DFT results

When cubic Hg3Bi2 (Pn-3m, cubic) is calculated with DFT (PBEsol), the mean atomic volume is 33.4 Å³ per atom.